Calculated properties

Crystal & Symmetry & Case & Theory & Remark & Result \\
\hline
hexagonal La2O3 & - & Ni substituting for La, total magnetic moment 3 μB for q = 0 and 2 μB for q = -1 & DFT (r2SCAN) & - & mass-weighted atomic displacement between the relaxed 0 and -1 charge states 2.24 amu^½ Å; largest shift in atomic position between the relaxed 0 and -1 charge states 0.19 Å \\
Mn in place of Al at the Al3Sc(111) / TaN(0001) (WC-type, N-terminated) coincidence interface & - & substitution at the most compressed Al site, coverage one solute per 0.87 nm², 1 and 4 surface cells matched, relative rotation 0°, TaN strained -1.6% and -1.6% & DFT (r2SCAN) & not checked against measurements; an idealized interface, with no sites tried inside the TaN & E_seg vs. substitutional solute in bulk Al3Sc (E_seg < 0: segregation favored) -0.16 eV \\
amorphous InGaZnO4 (cooled at 3 K/ps) & - & O atom (neighbours Zn at 1.91 Å (which has 4 O), Zn at 1.97 Å (4 O), In at 2.02 Å (6 O)), defect-free, quenched sample 2, rearranged to a lower form, 1 eV broadening, energy scale calibrated to ZnO's measured peak & r2SCAN with half a core hole & not checked against measurements; a learned potential made the glass & O K-edge XANES peak height (absolute cross section, peak 1 of 5) 0.98 Mb; σ_peak (O K-edge, 2nd of 5 peaks) 0.86 Mb; peak absorption cross section σ_peak at the oxygen K edge (3rd peak out of 5) 0.85 Mb; O K-edge NEXAFS peak height (absolute cross section, 4th of 5 peaks) 0.54 Mb; O K-edge NEXAFS peak height (absolute cross section, 5th of 5 peaks) 0.44 Mb \\
a Ga dangling bond (backed by three As) with added F near the interface of HfO2 on GaAs(110) & - & 0.9 Å into the GaAs from interface 2, the lower (110) face of GaAs against HfO2 & HISS & one site in one model; the site was built around H, so may be tight; a lower structure may be missing; the passivant also bonds to other atoms; not checked against measurements & ΔE(passivation) with F2 molecules as the source or sink of atoms, for εF at midgap in GaAs (negative values exothermic) -4.36 eV; reaction energy for defect + HF → passivated defect + 1/2 H2 (negative if exothermic), Fermi level at midgap of GaAs -1.32 eV \\
amorphous In-Ga-Zn oxide (In:Ga:Zn = 4:1:1) & - & Zn atom (bonded to 4 O; 3.78 Å from the defect) at an O vacancy holding two H (charge +2; as one H on metal and a hydroxyl; the missing O was bonded to 3 In; nearest metals In at 2.1 Å, In at 2.1 Å, In at 2.2 Å, In at 3.0 Å and In at 3.5 Å) & HSE06 on r2SCAN geometries & such values missed their lab check; a learned potential made the glass; the structure isn't a minimum in HSE06 & electric quadrupole interaction constant C_Q(⁶⁷Zn) 22.4 MHz \\
carbon-doped oxide (SiCOH) with one CH3 per Si (amorphous Si22C22O33H66 model) & - & one Kr atom, bottleneck of one cell, d(center–nearest atom) = 1.96 Å in the unperturbed host, guest–host d_min = 2.66 Å for Kr···H & r2SCAN on r2SCAN+rVV10 geometries & not checked against measurements; the glass is a bond-switching model & Ea for permeation (highest transition state on the easiest route through the glass vs. the free gas) 0.95 eV; migration barrier from the lowest-energy site to the highest saddle point on the most favorable path through the glass 0.87 eV \\
the sublimation In2(hmds)4Cl2(s) → In2(hmds)4Cl2(g) & - & molecular crystal, space group P-1, 2 formula units per primitive cell & r2SCAN-D4//rev-vdW-DF2 & the same calculation in rev-vdW-DF2 missed its lab check on differences between like compounds & static energy of sublimation ΔE_sub, phonons and molecular vibrations excluded 156.8 kJ/mol; Δ_subH at 298 K (approximated by static Δ_subE − 2RT) 151.8 kJ/mol; D4 London dispersion contribution to the sublimation energy (no vibrations) 130.0 kJ/mol \\
reaction CH3CH2I* → CH2CH2I* + H* on Ru(0001) precovered with 0.6 p-cymene per nm² & - & 1.59 nm² cell, cymene: p-cymene & harmonic transition-state theory on r2SCAN+rVV10//rev-vdW-DF2 & the same calculation in rev-vdW-DF2 missed its lab check on clean surfaces' barriers; the saddle is mainly another motion than the bond's breaking; may be too fast, as any rise to the separated fragments isn't counted; a reactant or product has no intact minimum; further bonds break past the saddle & log10 kf(200 °C) in s⁻¹ 11.3; log10 kf(300 °C) in s⁻¹ 11.6; log10 kf(400 °C) in s⁻¹ 11.9 \\
the reaction Mo((CH3)3CN)2Cl2* → Mo((CH3)3CN)2Cl* + Cl* on Mo(110) precovered with 11.4 Si per nm² & - & 1.75 nm² cell & rev-vdW-DF2 & this method missed its lab check on clean surfaces' barriers; the surface itself rearranges; an adsorbed state may be short-lived & forward activation barrier from the adsorbed reactant 0.30 eV \\
Mo/o-Hf0.5Zr0.5O2/Mo stack in short circuit ((001)-oriented Pca2_1 film, (110)-oriented metal) & - & 8 cation planes, ordered alloy, coherently strained bcc Mo, abrupt single-domain, P (vs cubic fluorite) from bottom to top, H_i between cation planes 3 and 4 from the bottom, 1 per 79 Å², neutral cell & PBEsol with a finer k-mesh on r2SCAN+rVV10 geometries & not checked against measurements & formation energy of the added H, relative to H2 at 0 K, uncorrected 1.00 eV \\
hydroxyl-covered β-Ga2O3(010) slab with 5.8 terminal and 5.8 bridging OH per nm² of surface & - & O atom (in CH3O3S; bonded to S, and to Ga of the surface) of the adsorbed product of the step OH* + MeSO3H → O3SMe* + H2O, surface coverage 0.73 nm⁻² & HSE06 ΔSCF on r2SCAN+rVV10 geometries & its lab check passed, but had no case like this; the product may have lower forms & BE(O 1s) relative to E_vac of the surface prior to adsorption (single-line experimental calibration) 537.34 eV; O 1s relative binding energy (substrate line set to zero) 1.59 eV \\
α-PbO2-type TiO2 with 3 V for Ti and 1 Li for Ti in 16 formula units & - & lowest arrangement found, stress-free, space group P1 & r2SCAN+rVV10 & not checked against measurements; the α-PbO2-type cell's phonons weren't tested & smallest unit cell dimension 4.509 Å; middle value of the three lattice constants 4.873 Å; longest cell parameter 5.506 Å; cell volume divided by the number of formula units 30.25 Å^3; maximum displacement d_max from ideal sites 0.21 Å \\
monoclinic HfO2 & P21/c & Y on Hf's site next to a vacancy of O, on the O site with 3 Hf neighbours at a mean 2.08 Å, net spin 0 μB at charge -1 and 1 μB at charge -2 & HISS + one-dimensional multiphonon theory with HSE06 coupling & the pair isn't bound at some charges; such values missed their lab check badly, and real capture can be far faster & direct non-radiative multiphonon capture cross-section for electrons at 300 K, defect initially in charge state -1 3e-18 cm² \\
(2×1) reconstruction of clean Si(001) & - & band of the Si-H stretch of SiH3 bonded to C (the higher in wavenumber of 2 such; one mode per cell) at the reacting site after the step SiH4(g) → SiH3* + H* (at the two atoms of one dimer (bare Si and bare C)), 2.4 nm² surface cell & DFT-PBEsol & not checked against measurements; another conformer than in r2SCAN+rVV10; the product may have lower forms; rough, from few k-points & IIR per cell (in-plane, x + y) 25 km/mol \\
β-Si3N4(0001) with 6.0 NH2 and 6.0 NH per nm² & - & reaction N-H* + Ni(acac)2 → N-Ni(acac)* + Hacac (first ligand exchange), 1.50 nm² cell & r2SCAN+rVV10 & this method missed its lab check on barriers; a spin crossing wasn't calculated; the path ends above the lowest product, and the step's own rise may be far lower & max(Ej − Ei) over all states i and later states j of the reaction path, including the desorbed state 2.33 eV \\
zinc-blende SiC & - & Mg substituting for Si, 3C polytype, charge -1, spin 1/2, about C3v symmetry, nucleus: Si with 4 C at 1.88 to 1.89 Å, 3.38 Å from the atom with the most spin, mean of 3 alike & hybrid DFT (HSE06) & the isotropic part lacks core polarization & ²⁹Si principal hyperfine coupling constant (smallest in magnitude) 2.61 MHz; middle principal silicon-29 HFC value by magnitude 3.53 MHz; largest-magnitude principal value of the ²⁹Si hyperfine tensor 3.78 MHz \\